Simulation summary

Calculations on tetragonal V$_{2}$ScMgN (space group #123) with PET-MAD-S 1.6 (machine-learned potential) yield a frequency of the lowest Γ-point optical mode (negative values denote imaginary frequencies) of 182.8 cm⁻¹.